DFT results

At the r2SCAN level, full-Heusler Ni$_2$HfSn shows a states at the Fermi level of 0.47 per eV per atom. At the r2SCAN+rVV10 level, Ba4 S1 [Pm$\bar{3}$m] shows a states at the Fermi level of 1.04 per eV per atom.